First-principles data

We ran LDA on Si3As4 (P-43m) and found that its calculated density is 4.395 g/cm^3, its avg. NN distance rNN is 2.387 Å, its a-axis lattice constant is 5.254 Å and its average distance from the Si site to its 4 nearest neighbors is 2.387 Å.
We ran GGA-PBEsol on Ba2GaTaN4 (P4mm) and found that its calculated density is 7.407 g/cm^3, its avg. NN distance rNN is 2.143 Å, its a-axis lattice constant is 4.014 Å, its length of lattice vector c is 8.090 Å and its first-shell ⟨d⟩ at the Ba site is 2.815 Å.
We ran GGA-PBEsol on SnHgSeTe (R3m) and found that its calculated density is 8.244 g/cm^3, its avg. NN distance rNN is 2.948 Å, its a-axis lattice constant is 4.237 Å, its length of lattice vector c is 20.44 Å and its average distance from the Hg site to its 6 nearest neighbors is 2.975 Å.
When NbSiC2 (R3m) is calculated with GGA-PBE, the calculated density is 4.855 g/cm^3, the avg. NN distance rNN is 1.967 Å, the a-axis lattice constant is 3.207 Å, the length of lattice vector c is 16.71 Å and the average distance from the Nb site to its 4 nearest neighbors is 2.088 Å.
When HfTi2VS8 (P2/m) is calculated with GGA-PBEsol, the calculated density is 4.394 g/cm^3, the avg. NN distance rNN is 2.380 Å, the a-axis lattice constant is 5.357 Å, the lattice parameter b is 3.365 Å, the length of lattice vector c is 12.19 Å and the angle β between the conventional lattice vectors a and c is 90.33 deg.
We ran GGA-PBE on CuNi7 (Fm-3m) and found that its calculated density is 8.974 g/cm^3, its avg. NN distance rNN is 2.494 Å, its a-axis lattice constant is 7.055 Å and its average distance from the Cu site to its 12 nearest neighbors is 2.494 Å.
In experiments on GeO2 (P3221), the density is 4.23 g/cm³ (trigonal, C8 type) and a = 4.984, c = 5.648 Å (α-quartz type). We ran GGA-PBE on α-quartz GeO2 and found that its calculated density is 4.031 g/cm^3, its avg. NN distance rNN is 1.766 Å, its a-axis lattice constant is 5.089 Å, its length of lattice vector c is 5.766 Å and its average distance from the Ge site to its 4 nearest neighbors is 1.768 Å.
When TiMoSe4 (Imma) is calculated with r²SCAN, the calculated density is 5.937 g/cm^3, the avg. NN distance rNN is 2.553 Å, the a-axis lattice constant is 6.947 Å, the lattice parameter b is 7.338 Å, the length of lattice vector c is 10.09 Å and the average distance from the Mo site to its 6 nearest neighbors is 2.554 Å.
We ran rev-vdW-DF2 on Ag2Co3F8 (R-3m) and found that its calculated density is 4.914 g/cm^3, its avg. NN distance rNN is 2.097 Å, its a-axis lattice constant is 6.226 Å, its length of lattice vector c is 16.44 Å and its average distance from the Ag site to its 3 nearest neighbors is 2.393 Å.
When In2NP (P3m1) is calculated with GGA-PBE, the calculated density is 5.423 g/cm^3, the avg. NN distance rNN is 2.298 Å, the a-axis lattice constant is 3.880 Å, the length of lattice vector c is 6.451 Å and the first-shell ⟨d⟩ at the In site is 2.286 Å.
We ran GGA-PBE on Fe5Mn3Pt2 (R-3m) and found that its calculated density is 10.85 g/cm^3, its avg. NN distance rNN is 2.476 Å, its a-axis lattice constant is 4.163 Å, its length of lattice vector c is 25.53 Å and its average distance from the Mn site to its 8 nearest neighbors is 2.524 Å.
When Pb3Sc2O5F2 (I4/mmm) is calculated with GGA-PBEsol, the calculated density is 7.762 g/cm^3, the avg. NN distance rNN is 2.211 Å, the a-axis lattice constant is 4.088 Å, the length of lattice vector c is 21.24 Å and the average distance from the Sc site to its 6 nearest neighbors is 2.069 Å.
When Sc2RuAlO6 (I4/m) is calculated with GGA-PBE, the calculated density is 5.016 g/cm^3, the avg. NN distance rNN is 1.935 Å, the a-axis lattice constant is 5.293 Å, the length of lattice vector c is 7.421 Å and the average distance from the Sc site to its 8 nearest neighbors is 2.439 Å.
Measurements on TaSe2 (R3m) find a = 3.456 Å (6R). Measurements on TaSe2 (2H, P63/mmc) find a density of 8.66 g/cm³. We ran PBE+D3(BJ) on 6R-TaSe2 (relaxed from R3m polymorph 2) and found that its calculated density is 8.958 g/cm^3, its avg. NN distance rNN is 2.593 Å, its a-axis lattice constant is 3.433 Å, its length of lattice vector c is 36.92 Å and its minimum Ta–neighbor distance d_min is 2.591 Å.
When SiGe7 (Pmm2) is calculated with GGA-PBE, the calculated density is 4.772 g/cm^3, the avg. NN distance rNN is 2.459 Å, the a-axis lattice constant is 4.043 Å, the lattice parameter b is 8.087 Å, the length of lattice vector c is 5.710 Å and the average distance from the Si site to its 4 nearest neighbors is 2.438 Å.
We ran GGA-PBEsol on MnFeB2 (Pmc2_1) and found that its calculated density is 6.873 g/cm^3, its avg. NN distance rNN is 1.966 Å, its a-axis lattice constant is 2.952 Å, its lattice parameter b is 4.034 Å, its length of lattice vector c is 5.373 Å and its average distance from the Mn site to its 7 nearest neighbors is 2.146 Å.
We ran GGA-PBEsol on SrCaHf2O6 (P4/mmm) and found that its calculated density is 7.104 g/cm^3, its avg. NN distance rNN is 2.203 Å, its a-axis lattice constant is 4.079 Å, its length of lattice vector c is 8.157 Å and its average distance from the Hf site to its 6 nearest neighbors is 2.039 Å.
When Pb2CoZnS4 (P4/mmm) is calculated with GGA-PBEsol, the calculated density is 5.759 g/cm^3, the avg. NN distance rNN is 2.362 Å, the a-axis lattice constant is 4.420 Å, the length of lattice vector c is 9.841 Å and the first-shell ⟨d⟩ at the S site is 2.183 Å.
Measurements on BP (cubic, F-43m) find a density of 2.97 g/cm³. When BP (P63/mmc) is calculated with rev-vdW-DF2, the calculated density is 2.180 g/cm^3, the avg. NN distance rNN is 1.853 Å, the a-axis lattice constant is 3.210 Å, the length of lattice vector c is 7.131 Å and the average distance from the P site to its 3 nearest neighbors is 1.853 Å.
We ran GGA-PBEsol on Ge3Sn3N8 (C2) and found that its calculated density is 6.308 g/cm^3, its avg. NN distance rNN is 1.889 Å, its a-axis lattice constant is 9.977 Å, its lattice parameter b is 7.177 Å, its length of lattice vector c is 6.974 Å and its angle β between the conventional lattice vectors a and c is 133.7 deg.
Experiment gives SnTe (Fm-3m) a density of 6383 kg/m³ (rock salt, 300 K) and a = 6.319 Å (NaCl type, 300 K). We ran GGA-PBEsol on rock-salt SnTe (Fm-3m) and found that its calculated density is 6.579 g/cm^3, its avg. NN distance rNN is 3.144 Å, its a-axis lattice constant is 6.289 Å and its average distance from the Sn site to its 6 nearest neighbors is 3.144 Å.
Experimentally, AgInTe2 (I-42d) has a density of 6.12 g/cm³ (chalcopyrite, X-ray) and a = 6.406, c = 12.56 Å (chalcopyrite). We ran GGA-PBE on AgInTe2 (I-42d) and found that its calculated density is 5.662 g/cm^3, its avg. NN distance rNN is 2.823 Å, its a-axis lattice constant is 6.568 Å, its length of lattice vector c is 13.00 Å and its average distance from the Te site to its 4 nearest neighbors is 2.834 Å.
When SiO2 (P42/mnm) is measured, the density is 4.289 g/cm³ (stishovite) and a = 4.18, c = 2.65 Å (stishovite, 298 K). When rutile-type SiO2 is calculated with GGA-PBE, the calculated density is 4.133 g/cm^3, the avg. NN distance rNN is 1.775 Å, the a-axis lattice constant is 4.233 Å, the length of lattice vector c is 2.693 Å and the average distance from the Si site to its 6 nearest neighbors is 1.796 Å.
Measurements on FeNi (P4/mmm) find a = 2.533, c = 3.582 Å (tetrataenite, tetraauricupride type, primitive tetragonal cell, Z=1). Measurements on FeNi (tetrataenite, P4/mmm) find a density of 8.275 g/cm³ (calculated from cell). We ran GGA-PBEsol on L10 FeNi (P4/mmm) and found that its calculated density is 8.830 g/cm^3, its avg. NN distance rNN is 2.471 Å, its a-axis lattice constant is 2.471 Å, its length of lattice vector c is 3.528 Å and its minimum Ni–neighbor distance d_min is 2.471 Å.
We ran GGA-PBEsol on CaTaO3 (Pm-3m) (uniaxial strain ε = +0.75% along [110]) and found that its calculated density is 7.043 g/cm^3, its avg. NN distance rNN is 2.155 Å, its shortest Ca nearest-neighbour distance is 2.802 Å, its first-shell Ca bond distance (max.) is 2.840 Å and its mean transverse normal strain is -0.322 %.
Measurements on unstrained SrTiO3 (cubic, Pm-3m) find a density of 5.116 g/cm³ (single crystal, 293 K). We ran GGA-PBE on cubic SrTiO3 (Pm-3m) (+1% uniaxial strain along [001]) and found that its calculated density is 4.946 g/cm^3, its avg. NN distance rNN is 2.134 Å, its shortest Ti nearest-neighbour distance is 1.967 Å, its first-shell Ti bond distance (max.) is 1.991 Å and its mean transverse normal strain is -0.234 %.
Experimentally, ZnSiP2 (I-42d) has a density of 3.39 g/cm³ (X-ray). When ZnSiP2 (Pmm2) is calculated with GGA-PBE, the calculated density is 3.338 g/cm^3 and the avg. NN distance rNN is 2.312 Å.
We ran GGA-PBEsol on InGa3N3As (P3m1) and found that its calculated density is 6.157 g/cm^3, its avg. NN distance rNN is 2.041 Å, its a-axis lattice constant is 3.439 Å, its length of lattice vector c is 11.61 Å and its average distance from the N site to its 4 nearest neighbors is 2.066 Å.
In experiments on Ta3Sn (Pm-3n), a = 5.278 Å (beta-W type, polycrystal, X-ray diffraction). We ran GGA-PBEsol on A15 Ta3Sn and found that its calculated density is 15.08 g/cm^3, its avg. NN distance rNN is 2.709 Å, its a-axis lattice constant is 5.262 Å and its average distance from the Sn site to its 12 nearest neighbors is 2.942 Å.
When Ca2BiTaO6 (Pmm2) is calculated with GGA-PBE, the calculated density is 5.491 g/cm^3, the avg. NN distance rNN is 2.063 Å, the a-axis lattice constant is 3.922 Å, the lattice parameter b is 7.905 Å, the length of lattice vector c is 5.522 Å and the average distance from the Ca site to its 8 nearest neighbors is 2.746 Å.
When Hf3Ge3N8 (R3) is calculated with GGA-PBE, the calculated density is 7.536 g/cm^3, the avg. NN distance rNN is 1.909 Å, the a-axis lattice constant is 10.12 Å, the length of lattice vector c is 6.447 Å and the average distance from the Hf site to its 4 nearest neighbors is 2.036 Å.
Experiment gives SnS2 (P-3m1) a density of 4.5 g/cm³ (288 to 298 K). We ran PBE+D3(BJ) on SnS2 (Fd-3m) and found that its calculated density is 4.377 g/cm^3, its avg. NN distance rNN is 2.581 Å, its a-axis lattice constant is 10.35 Å and its minimum Sn–neighbor distance d_min is 2.581 Å.